Calculated properties

When ordered VW₀.₅Mo₁.₅ [Cmmm] is calculated with r2SCAN, the states at the Fermi level is 0.48 per eV per atom.
When RbLiTlSe₂ [C2/m] is calculated with r2SCAN+rVV10, the states at the Fermi level is 0.096 per eV per atom.
When Y₄SnPSe₂ [P2/m] is calculated with r2SCAN+rVV10, the states at the Fermi level is 0.25 per eV per atom.
When NiCuGa [Cm] is calculated with r2SCAN, the states at the Fermi level is 0.41 per eV per atom.
We ran r2SCAN on PaVCo2H6 [R-3m] and found that its states at the Fermi level is 0.21 per eV per atom.
We ran r2SCAN on ErCoC [P4₂/mmc] and found that its states at the Fermi level is 0.27 per eV per atom.
When Y₃Mg₂Ni₂ [Cmmm] is calculated with r2SCAN, the states at the Fermi level is 0.61 per eV per atom.
We ran r2SCAN on Cs₅Ac₂F₁₂ [C2/m] and found that its states at the Fermi level is 0.64 per eV per atom.